Computed values

| formula | space group | system | method | remark | result |
|---|---|---|---|---|---|
| α-quartz silicon dioxide | - | interstitial K atom next to a substitutional Ge impurity at the Si site, charge 0, spin 1/2, about C1 symmetry, nucleus: Ge with 4 O at 1.83 to 1.90 Å, part of the defect and with the most spin | hybrid DFT (HSE06) | this charge is never the stable one; the isotropic part lacks core polarization | ⁷³Ge A-tensor principal component with the smallest absolute value -799 MHz; principal HFCC A(⁷³Ge), intermediate in magnitude -802 MHz; germanium-73 hyperfine interaction along the principal axis of strongest coupling -841 MHz |
| zirconium orthosilicate | I4$_1$/amd, tetragonal | interstitial H atom next to a substitutional La impurity at the Zr site, charge +1, spin 1/2, about C1 symmetry, nucleus: O with 1 Si at 1.60 Å, 1 Zr at 2.19 Å and 1 La at 2.40 Å, 2.6 Å from the atom with the most spin | PBEsol on HSE06 geometries | this charge is never the stable one | isotropic hyperfine interaction with the oxygen-17 nucleus -1.28 MHz; anisotropic ¹⁷O hyperfine coupling constant b (A∥ = a + 2b) -8.18 MHz; quadrupolar coupling constant χ of oxygen-17 -3.17 MHz; Voronoi spin population of the atom 0.050 electrons |